TlGaSSe (P6_3mc, no. 186) / r2SCAN+D3(BJ) / E_f -0.44 eV/atom
YCu3B2 (P6/mmm) / r2SCAN+rVV10 (remark: doubtful: it includes the strain energy of another functional's geometry) / E_f 0.01 eV/atom